Computed values

GaMnSc₂ [P4/mmm, No. 123] by GGA-PBEsol → elastic stiffness c12 86.05 GPa, elastic stiffness c13 67.45 GPa, elastic stiffness c33 104.9 GPa, elastic stiffness c44 69.41 GPa, maximum local spin moment 1.538 Bohr magnetons, VRH Poisson's ratio 0.287
Ni3Cd [I4/mmm], on the lattice of Ni3Ga by GGA-PBEsol → elastic stiffness c12 250.9 GPa, elastic stiffness c13 293.3 GPa, elastic stiffness c33 350.6 GPa, elastic stiffness c44 146.9 GPa, maximum local spin moment 0.300 Bohr magnetons, VRH Poisson's ratio 0.384
NiAs-type CrS [P63/mmc], on the lattice of NbS by r²SCAN → elastic stiffness c12 39.72 GPa, elastic stiffness c13 7.54 GPa, elastic stiffness c33 125.0 GPa, elastic stiffness c44 28.89 GPa, maximum local spin moment 3.742 Bohr magnetons, VRH Poisson's ratio 0.202; vs measured: unstrained CrS (monoclinic, C2/c): ordered moment = 3.4 μB (for Cr, neutron diffraction)
AlCoSc₂ [P4/mmm, No. 123] by GGA-PBEsol → elastic stiffness c12 62.70 GPa, elastic stiffness c13 79.74 GPa, elastic stiffness c33 102.7 GPa, elastic stiffness c44 68.68 GPa, maximum local spin moment 0.730 Bohr magnetons, magnetocrystalline anisotropy energy (MAE, easy axis positive) 0.003 meV/atom
B2 plutonium monosulfide by LDA → elastic stiffness c12 75.62 GPa, elastic stiffness c44 56.58 GPa, maximum local spin moment 5.393 Bohr magnetons, VRH Poisson's ratio 0.287, speed of sound (longitudinal, polycrystalline) 3.816 km s⁻¹, polycrystalline transverse sound velocity 2.084 km s⁻¹
Cr3Si [Fm-3m] by r²SCAN (remark: doubtful) → elastic stiffness c12 74.28 GPa, elastic stiffness c44 107.9 GPa, maximum local spin moment 2.087 Bohr magnetons, VRH Poisson's ratio 0.200, speed of sound (longitudinal, polycrystalline) 6.156 km s⁻¹, polycrystalline transverse sound velocity 3.769 km s⁻¹; vs measured: Cr3Si (Pm-3n): Poisson's ratio = 0.286
GaFeTi [I4mm, No. 107] by GGA-PBEsol → elastic stiffness c12 118.5 GPa, elastic stiffness c13 137.6 GPa, elastic stiffness c33 226.1 GPa, elastic stiffness c44 82.38 GPa, maximum local spin moment 1.140 Bohr magnetons, VRH Poisson's ratio 0.311
GaFe₂Si [P4/mmm, No. 123] by GGA-PBEsol (remark: doubtful) → elastic stiffness c12 168.1 GPa, elastic stiffness c13 168.1 GPa